With HSE06, we obtain for CuSrN (space group P4_2/mmc, No. 131) (lattice parameters set to CaCuN values) a calculated energy gap of 0.41 eV.